Calculated properties

HF with formic acid, 225 °C, 3000 Pa
functional: B3LYP-D3(BJ)
remark: the pressure is the additive's, beside 1,000 Pa of HF
saddle-point energy with the helper on the nitride surface: -0.34 eV
TS energy of the additive-assisted pathway on oxide: 0.23 eV